DFT results

Task: estimate the DD-r2SCANH result for ThSe₂Cl₂ (#12).
Answer: theoretical smallest direct gap 2.786 eV

Q: What does DFT-LDA give for AgCuCdSiSe₄ (#82) (remark: doubtful: it includes the strain energy of another functional's geometry)?
A: The energy of formation is -0.3 eV/atom.

Task: estimate the DFT (PBEsol) result for Cs₂HgGeSe₄ (#82).
Answer: energy of formation -0.7 eV/atom

Q: What does DFT-LDA give for MgB₂GeO₆ (#148)?
A: The hole mass (harmonic mean over directions) is 1.418 m_e.

Task: estimate the DFT (PBEsol) result for TiNiSi4 (P4/mmm) (+1.6% biaxial strain in the (100) plane, other dimensions held).
Answer: phonon-limited resistivity at 300 K 17 μΩ cm

Q: What does hybrid DFT (HSE06) give for Cd₂SrS₃ (#71) (remark: without LO-TO splitting)?
A: The top optical phonon is 273 cm-1.

Task: estimate the DFT (PBEsol) result for Ca2YS3 (P-3m1).
Answer: lowest optical phonon at the zone centre (negative if imaginary) 121.2 cm⁻¹, resistivity from phonons at 300 K (in the basal plane) 22.86 μΩ cm, resistivity from phonons at 300 K (along c) 98.40 μΩ cm, electron-phonon coupling constant λ 0.258 and electrons' mean free path at 300 K 9.176 nm

Task: estimate the GFN1-xTB (tight binding) result for Be₄Se₃O (#215) (-1% uniaxial deformation along [110]).
Answer: volume 15 Å³/atom

Task: estimate the PET-OMAD-S (machine-learned potential) result for Cd₅ZnSeS₃Te₂ (#8) (remark: without LO-TO splitting).
Answer: top optical phonon 290 cm-1

Task: estimate the DFT (PBEsol) result for TiPtPdZn (#119) (at the lattice parameters of ScPtPdZn).
Answer: resistivity from phonons at 300 K (in the basal plane) 62.12 μΩ cm, resistivity from phonons at 300 K (along c) 63.52 μΩ cm, electron-phonon coupling constant λ 0.258 and electrons' mean free path at 300 K 5.566 nm

Task: estimate the DFT (r2SCAN) result for MgAg₂GeS₄ (#111).
Answer: mean electron mass 0.31 m_e

Task: estimate the r2SCAN+D3(BJ)-ATM result for MgCdZnWO₆ (#146) (remark: without LO-TO splitting).
Answer: top optical phonon 831 cm-1